First-principles data

Within r2SCAN+rVV10, the reaction Si-O + NH3 → Si-NH2 + H-O of one molecule with one Si-O bond in low-density amorphous form of SiO₂ (at one 1.63 Å bond picked for a low transition state and for a low product, with the attacked Si bonded to 4 O, and the leaving O to 2 Si at an angle of 160° to the bond, in the product) (remark: the glass is a bond-switching model) is found to have a Bader charge of the attacked Si of 3.23 e, a Bader charge of the leaving O of -1.48 e, a Bader charge of the molecule's N of -1.66 e and a Bader charge of the transferred H of 0.64 e.
Within r²SCAN, vacancy-assisted yttrium migration in NiAl [Pm-3m, No. 221] (begun from Y on an Ni site and an Ni vacancy, lowest pair configuration with Y relocated to an Al site) (remark: not checked against measurements; an upper bound; activation energies built on it missed their lab check) is found to have a migration barrier (in all three dimensions) of 2.78 eV and a top of the highest hop in which the guest moves (above the lowest guest-vacancy pair) of 0.78 eV.
Within rev-vdW-DF2, an ordered monolayer of the carboxylic acid C13H26O2 (R-COOH → RCOO* + ½ H2, R = dodecyl) on clean ZrN(100) surface (4.77 × 10¹⁴ molecules/cm², 1 per cell) (remark: this kind of calculation missed its lab check; such changes were mostly too negative) is found to have a change in work function on coating of 0.14 eV.
the CO* → C* + O* step on the Co/Si-terminated CoSi(100) surface at a CO precoverage of 3.4 per nm² (supercell area of 1.17 nm²) was studied in rev-vdW-DF2 (remark: this method missed its lab check on clean surfaces' barriers), where its activation barrier from the adsorbed reactant equals 2.67 eV, its energy of the transition state relative to the gas-phase reactant equals 0.57 eV and its energy of the transition state less that on the clean surface, both relative to the gas equals -0.08 eV.
anatase TiO2 (I41/amd) with Si on 1.56% of the Ti sites (4.6×10²⁰ cm⁻³) (periodic array of neutral dopants, at the undoped r2SCAN lattice, no spin-orbit coupling) was studied in TASK on r2SCAN geometries (remark: not checked against measurements), where its dopant scattering potential for electrons (rms matrix element times cell volume, between states 0.66 Å⁻¹ apart and 0.12 eV from the band edge) equals 40 eV Å³.
Within ωB97M-V//r2SCAN+rVV10, the ligand transfer F* + HCl → Cl* + HF, which hands Cl to a top Hf atom (originally bonded to 6 F) on HfF₄ (-111) (1.78 nm² supercell) (remark: r2SCAN+rVV10 missed its lab check on barriers; the barrier may be largely the molecule's release from another site) is found to have an activation barrier (from the adsorbed state) of 0.52 eV, a transition-state energy (relative to the separated reactants) of 0.05 eV and a reverse barrier (from the adsorbed products) of 0.19 eV.
The O knock-on in HfO₂ (monoclinic baddeleyite, a < b < c, β = 99°, bonded to 4 Hf, 192-atom supercell at 0 K, recoil about 3° off a bond axis, pointing away from that neighbour, 43° from pointing at a bonded neighbour, 129° from the c axis, impact parameter 0.9 Å to the O atom 3.7 Å ahead, single trajectory at 35.7 eV recoil energy) was studied in r²SCAN (remark: not checked against measurements), where its energy stored in the relaxed damage equals 5.39 eV.
Within r2SCAN-D4//ωB97X-D3(BJ), the bimolecular gas-phase exchange RhCl(PF₃)₂ + Al(C₂H₅)₃ → Rh(C₂H₅)(PF₃)₂ + Al(C₂H₅)₂Cl (remark: not checked against measurements) is found to have a reaction enthalpy at 298 K of -109.2 kJ/mol.
Within HSE06-D3(BJ)//r2SCAN+rVV10, the etch step (*Si)(*SiH)2Si• + CH3F(g) → (*Si)(*SiH)2SiF + CH3(g) (the dangling bond taking F from CH3F) on Si(110) with a single hydrogen atom chemisorbed on each first-layer silicon atom (cell area 1.25 nm²) (remark: its k-points omit Γ, so the gap may be too wide) is found to have a lowest unoccupied level of the slab (after the step, with any gaseous product gone, relative to vacuum) of -3.18 eV.
Within RPBE at r2SCAN's lattice, a silicon–oxygen defect pair (Si_Zr–Oᵢ) in monoclinic ZrO₂ (C1-symmetric defect at the 3-fold O site, q = +1) is found to have a bond length O-O (at the defect) of 1.371 Å and a mean distance from Si to 2 O neighbours (for the defect's Si) of 1.767 Å.
Within r2SCAN ΔSCF, a Ti atom (bonded to 3 O at 1.85 to 2.17 Å, 3 N at 2.05 to 2.63 Å and 1 F at 2.47 Å; bonded to the added F; 0.9 Å outside the electrode's outer plane) at interstitial F (0.6 Å outside the electrode's outer plane) in a stack of stack of HfO₂ (monoclinic, (010) orientation) between TiN(001) electrodes with its oxygen content raised by 7.5 atoms/nm² (remark: atoms' shifts narrowly missed their lab check; one small model of the interface; includes a wider rearrangement of the stack; atoms move off their sites) is found to have a core-level Ti 2p binding-energy shift (relative to the same atom without the defect) of -0.17 eV.
the reaction N2H4* → NH2NH* + H* on Mo(321) precovered with 6.3 Br per nm² (1.11 nm² cell) was studied in rev-vdW-DF2 (remark: this method missed its lab check on clean surfaces' barriers; the barrier may be too high, as the path starts above the reactants' lowest state), where its activation barrier from the adsorbed reactant equals 0.69 eV, its reverse activation barrier from the separately adsorbed products equals 1.55 eV and its energy of the transition state less that on the clean surface, both relative to the gas equals 0.44 eV.
An In atom (bonded to 5 O; 3.90 Å from the defect) at an O vacancy with one H 2.5 Å away (charge -1; as H on metal; the missing O was bonded to 2 Ga and 1 Zn; the metals nearest to the vacant site are Ga at 1.4 Å, Zn at 1.6 Å, Ga at 2.9 Å, Ga at 3.4 Å and Zn at 3.4 Å) in a-InGaZnO (In:Ga:Zn = 2:3:1) was studied in HSE06 on r2SCAN geometries (remark: such values missed their lab check, which had only other elements; a learned potential made the glass; metals trap two of the electrons, and in HSE06 such forms are almost never as stable as charge +1), where its quadrupole coupling C_Q of ¹¹⁵In equals 130 MHz.
Within RPBE, Mg diffusion along the coincidence interface of Ir(111) with Ti-terminated TiN(111) (matched at 16:13 surface cells, rotated by 13.9°, TiN strained by 0.8% and 0.8%) (remark: the same calculation in r2SCAN missed its lab check; an idealized interface; metastable, as the host can rebuild around the defect) is found to have a migration barrier of the pair of substitutional Mg and a vacancy on Ir sites (along [-101]) of 2.34 eV and a migration barrier of the pair of substitutional Mg and a vacancy on Ir sites (along [1-21]) of 2.34 eV.
CH₃CH₂I* → C₂H₅* + I* on Rh(111) with 1.3 hfac ligands per nm² preadsorbed (1.57 nm² cell, hfac: hexafluoroacetylacetonate) was studied in r2SCAN+rVV10//rev-vdW-DF2 (remark: the same calculation in rev-vdW-DF2 missed its lab check on clean surfaces' barriers; the slab's lower magnetic state isn't used; the clean surface's cell may differ in width; further bonds break past the saddle), where its energy of the transition state less that on the clean surface, both relative to the gas equals -0.31 eV.
the reaction Mo((CH3)3CN)2(N(CH3)2)2* → Mo((CH3)3CN)(N(CH3)2)2* + (CH3)3CN* on Si-terminated tetragonal MoSi2(112) precovered with 3.6 I per nm² (supercell area of 1.65 nm²) was studied in harmonic transition-state theory on RPBE//rev-vdW-DF2 (remark: the surface itself rearranges; may be too fast, as any rise to the separated fragments isn't counted; the reactant is unbound in this method, so this means little), where its log10 of the forward rate constant in s⁻¹ (200 °C) equals -18.4, its log10 of the forward rate constant in s⁻¹ (300 °C) equals -12.9 and its log10 of the forward rate constant in s⁻¹ (400 °C) equals -9.1.